| Formula | Symmetry | Case | Method | ω at 50% κph accumulation [cm-1] | ω at 90% κph accumulation [cm-1] |
|---|---|---|---|---|---|
| PdSe2 | C2/c | at 300 K | r2SCAN | 53 | 106 |
| AgMn₂InTe₄ | I4̄2m, tetragonal | evaluated at temperature T = 300 K | r²SCAN+rVV10 | 22 | 62 |
| TaMnCoGa | F4̄3m, cubic | evaluated at temperature T = 300 K | r2SCAN | 93 | 200 |
| ZnGaAlSe₄ | I4̄, tetragonal | evaluated at temperature T = 600 K | r2SCAN | 42 | 72 |
| rhombohedral NdOF | R-3m | at 600 K | r2SCAN | 69 | 182 |
| La2ScSbO7 | Imma | at 600 K | r2SCAN | 60 | 298 |
| CdSnSbAs | I2₁2₁2₁, orthorhombic | evaluated at temperature T = 300 K | r²SCAN+rVV10 | 25 | 77 |
| GdBi₂O₄Br | P4/mmm, tetragonal | evaluated at temperature T = 300 K | r2SCAN | 55 | 278 |
| ZnNiFe₄O₈ | R3m, rhombohedral | evaluated at temperature T = 600 K | r²SCAN+U | 71 | 274 |
| SbP₅ | Cm, monoclinic | evaluated at temperature T = 300 K | r²SCAN+rVV10 | 77 | 199 |
| FeCrV₄O₁₂ | C2, monoclinic | evaluated at temperature T = 600 K | r²SCAN+U | 56 | 169 |
| TaVO₄ | C2/m, monoclinic | evaluated at temperature T = 300 K | r²SCAN+U | 67 | 218 |
| pyrope (Mg₃Al₂Si₃O₁₂) | - | evaluated at temperature T = 600 K | r2SCAN | 144 | 570 |
| rock-salt MnO | - | evaluated at temperature T = 300 K | r²SCAN+U | 75 | 239 |
| AuInS | P2₁/c, monoclinic | evaluated at temperature T = 300 K | r2SCAN | 32 | 82 |
| inverse spinel NiAl₂O₄ | P4₁22, tetragonal | evaluated at temperature T = 300 K | r²SCAN+U | 92 | 166 |
| HfTiO₄ | P1, triclinic | evaluated at temperature T = 600 K | r2SCAN | 52 | 263 |
| MgSe | R3m, rhombohedral | evaluated at temperature T = 300 K | r²SCAN+rVV10 | 58 | 104 |
| La2ZnMnO6 | P21/c | at 600 K | r²SCAN+U | 57 | 260 |
| Ag₂CdSnTe₄ | I4̄2m, tetragonal | evaluated at temperature T = 300 K | r²SCAN+rVV10 | 21 | 73 |
| GeS₂ | I4̄2d, tetragonal | evaluated at temperature T = 300 K | r2SCAN | 53 | 129 |
| demicheleite-(I) (BiSI) | - | evaluated at temperature T = 300 K | r²SCAN+rVV10 | 34 | 100 |
| AgZn₂AlO₄ | I4̄2m, tetragonal | evaluated at temperature T = 600 K | r2SCAN | 89 | 190 |
| LaZnSbO | P4/nmm, tetragonal | evaluated at temperature T = 600 K | r2SCAN | 52 | 316 |
| SrSnSi3O9 | P-6c2 | at 300 K | r2SCAN | 56 | 273 |
| Ca₃AsCl₃ | Pm3̄m, cubic | evaluated at temperature T = 600 K | r²SCAN+rVV10 | 50 | 155 |
| Na2WO4 | Fd-3m | at 300 K | r2SCAN | 56 | 253 |
| beta-YF3-type GdF₃ | - | evaluated at temperature T = 600 K | r2SCAN | 62 | 193 |
| LiLuW₂O₈ | P2/c, monoclinic | evaluated at temperature T = 600 K | r2SCAN | 60 | 622 |
| Mg₃BiSb | P3m1, trigonal | evaluated at temperature T = 300 K | r²SCAN+rVV10 | 39 | 100 |
| K₂Li₁₄Pb₃O₁₄ | Immm, orthorhombic | evaluated at temperature T = 300 K | r2SCAN | 45 | 248 |
| Na₂Zn(SeO₄)₂·2H₂O | P1̄, triclinic | evaluated at temperature T = 300 K | r2SCAN | 57 | 159 |